When the arsenic-carbon pair (As_{Si}–C_{O}) in α-quartz SiO2 (space group P3221, trigonal) (total magnetic moment 0 μB for q = +1 and 1 μB for q = 0) is calculated with DFT (r2SCAN) (remark: it has rearranged away from the named sites; the same atoms are lower as another defect; such energies were too low in their lab check), the vertical emission energy for radiative capture of an electron by the defect in charge state +1 is 3.12 eV, the Franck-Condon photoionization energy for electron release from charge 0 is 5.83 eV, the vertical emission energy for radiative hole capture at charge state 0 is 0.78 eV and the vertical optical ionization energy, hole to the valence band, initial charge state +1 is 3.49 eV.
When an In atom (bonded to 5 O; 3.54 Å from the defect) at two interstitial H from a split H2 (charge 0; as one H on metal and a hydroxyl; the metals nearest to either H are Zn at 1.7 Å, Zn at 1.8 Å, In at 2.7 Å, Zn at 2.7 Å and Zn at 2.7 Å) in amorphous In-Ga-Zn-O (In:Ga:Zn = 5:1:6) is calculated with LAK on r2SCAN geometries (remark: such values missed their lab check, which had only other elements; a learned potential made the glass), the ¹¹⁵In nuclear quadrupole coupling constant (C_Q) is 181 MHz.
We ran HSE06 on r2SCAN+rVV10 geometries on a free-standing (100) film of 6 cation layers cut from antipolar orthorhombic (Pbca) HfO2 (indexed on a 10.0 × 5.2 × 5.0 Å cell, with 1 × (O replaced by NH) on each face per 26 Å² cell) (remark: not checked against measurements; the bare film is only metastable) and found that its ΔE_rxn of the bare slab with NH3, evolving H2O, per O exchanged for NH (negative if exothermic) is 1.031 eV.
We ran rev-vdW-DF2 on an ordered monolayer of the amine C12H27N (R-NH2 → RNH2*, R = dodecyl) on pristine Pt(111) (4.28 molecules/nm², 2 per cell) (remark: this kind of calculation missed its lab check) and found that its height of the monolayer's topmost atom above that of the uncoated surface, excluding hydrogen atoms is 13.4 Å.
When the gas-phase protolysis MoF6 + CH3CH2OH → Mo(CH3CH2O)F5 + HF is calculated with ωB97M-V//ωB97X-D3(BJ), the transmission coefficient κ (Eckart tunneling, highest TS, 100 °C) is 1.1, the transmission coefficient κ (Eckart tunneling, highest TS, 200 °C) is 1.1, the transmission coefficient κ (Eckart tunneling, highest TS, 300 °C) is 1.1 and the transmission coefficient κ (Eckart tunneling, highest TS, 400 °C) is 1.
When one Re atom on free-standing pristine monolayer 1T-SnS2 is calculated with r2SCAN+rVV10 (remark: this method missed its lab check; a lower state that displaces an atom of the sheet isn't counted), the E_bind at the most favourable binding site, free-atom reference, positive when bound is 5.21 eV and the lowest-energy-site energy with respect to bulk rhenium is 2.75 eV.
We ran hybrid DFT (HSE06) on the arsenic-carbon pair (As_{Si}–C_{i}) in 4H-SiC (charge-state-specific ground-state geometry) (remark: not checked against measurements) and found that its ΔV_rel (q = -1, EF = EV) is 14.2 Å3, its defect relaxation volume in charge state -1 at EF = E_CBM is 13.8 Å3, its slope of defect formation energy vs. (001) biaxial tensile strain, charge state -1, Fermi level at VBM is -446 meV/%, its strain derivative of the defect formation energy for uniaxial stress along [100] (tensile strain positive), charge state -1, EF at the VBM, minimum over defect orientations is -266 meV/% and its upper limit over orientations of the formation energy vs. tensile strain slope, uniaxial stress along [100], charge -1, Fermi energy at the valence band edge is -8 meV/%.
When hexafluorobutadiene adsorbed on hydroxylated β-Ga2O3(010), with 5.8 terminal OH and 5.8 bridging OH per nm² (undissociated, 0.73 molecules/nm²) is calculated with ωB97M-V//r2SCAN+rVV10 (remark: not checked against measurements), the adsorption energy (negative if bound) is -0.67 eV.
We ran RPBE on rescaled r2SCAN geometries on a free-standing 0.71 nm thick (111) film of Al3Sc (space group Pm-3m) (3 atomic layers, with 3.5 O atoms/nm² adsorbed in an ordered layer on the top face, 300 K, current along [1-21]) (remark: not checked against measurements; for the clean film: very sensitive to the Fermi level) and found that its G_bal/G_bal,clean along the same crystal direction is 1.24.
When the gallium-lithium pair (Ga_{Zn}–Li_{Zn}) in indium gallium zinc oxide InGaZnO4 (space group P2/m, monoclinic) (Ga and Zn ordered in rows, charge +1, spin 1/2, about C1 symmetry, nucleus: O with 2 Ga at 1.85 to 2.12 Å and 2 Zn at 2.05 to 2.06 Å, 2.62 Å from the atom with the most spin) is calculated with PBEsol on HSE06 geometries, the ¹⁷O isotropic hyperfine coupling constant is -1.51 MHz, the ¹⁷O dipolar hyperfine coupling T (A∥ = a_iso + 2T) is -13.5 MHz, the ¹⁷O quadrupolar coupling constant CQ is -2.89 MHz and the spin-up minus spin-down electron count in the atom's Voronoi cell is 0.080 electrons.
When CH3 adsorption on CoAl(110) terminated by both Al and Co, bearing 6.6 preadsorbed CH3 per nm² (slab cell with a surface area of 0.91 nm²) is calculated with optB88-vdW//rev-vdW-DF2 (remark: the same calculation in rev-vdW-DF2 missed its lab check on clean surfaces), the adsorption energy E_ads (negative = bound) is -1.41 eV and the shift in adsorption energy vs. the clean surface (positive if weaker) is 0.77 eV.
We ran DFT-PBEsol on a supported Al_4 cluster on bare GaN(10-10) (lowest-lying isomer found, unreacted with the support) (remark: the same calculation in r2SCAN+rVV10 missed its lab check; the intact adatom is only metastable) and found that its Eb = [n E_adatom/slab − E_cluster/slab − (n − 1) E_slab]/n is 0.68 eV and its dissociation energy for loss of one atom as an isolated adatom is 1.17 eV.
We ran rev-vdW-DF2//r2SCAN+rVV10 on molybdenum (211) surface, bare before adsorption, with 6.2 × 10¹⁴ Br atoms/cm² adsorbed (0.97 nm² slab cell) (remark: r2SCAN+rVV10 missed its lab check on level shifts; r2SCAN+rVV10's magnetism here may be an artefact) and found that its electron work function is 4.81 eV and its ΔΦ relative to the unmodified surface is 0.46 eV.
We ran rev-vdW-DF2 on the elementary step NH3* ⟶ NH2* + H* on a Ru(10-15) surface precovered with 2,4-dimethylpentadienyl (C7H11) at 1.2 nm⁻² (1.69 nm² cell, dmpd: 2,4-dimethylpentadienyl) (remark: this method missed its lab check on clean surfaces' barriers; the clean surface's cell may differ in width) and found that its difference in gas-referenced transition-state energy between the covered and clean surfaces (covered − clean) is 0.19 eV.
We ran RPBE//r2SCAN+rVV10 on the removal of one surface atom as GeCl2(g) on (2×1)-reconstructed Ge(100) with one H on every dimer atom after H→Cl exchange of 3.1 per nm² (1.28 nm² slab cell) (remark: not checked against measurements; an upper bound) and found that its E_rem, lowest value among the sites found, any ligands sourced from the surface is 2.63 eV.
When the recoil ejection of AlCl2 from the surface of (100) surface of aluminum, initially bare, with 18.9 chlorine atoms added per square nanometer (T = 0 K, supercell area 1.27 nm², outward normal recoil of the whole AlCl2 species, with its Al atom 1.30 Å deeper than the topmost atom and 2 Al–Cl bonds to the surface) is calculated with RPBE on r2SCAN geometries (remark: the same calculation in r2SCAN missed its lab check on differences between elements' cohesive energies), the unrelaxed removal energy of neutral AlCl2 (all atoms fixed) is 1.44 eV.